r2SCAN gives AgBC4PN3 (R3m, #160) a directionally averaged hole effective mass (harmonic mean) of 2.235 m_e and a max. Γ phonon freq. (computed cell) of 2316 1/cm.
AM05 gives ordered Mg0.25Hg0.25Zn0.5S (P3m1, #156) an E_form of -0.71 eV/atom.